Task: estimate the DFT (PBEsol) result for the Σ43 (335)[1-10] symmetric tilt grain boundary in CsCl-type RuAl (remark: not checked against measurements; may depend on the cell's size).
Answer: work of separation 4.56 J/m²